First-principles data

hydroxylated rutile SnO2(110), with 4.7 terminal OH and 4.7 bridging OH per nm², ordered monolayer of the silanetriol C4H12O3Si (O-H* + R-Si(OH)3 → O-Si(OH)2R* + H2O, R = butyl), coverage 3.11 molecules nm⁻², 2 per surface cell
functional: rev-vdW-DF2
remark: sensitive to the slab's thickness; the silanes aren't cross-linked; includes a rearrangement of the surface
number of gauche defects in the tails: 0 per cell
average number of bonds anchoring the adsorbate to the surface: 1 per molecule
average Si(molecule)–O(surface) bond distance: 1.65 Å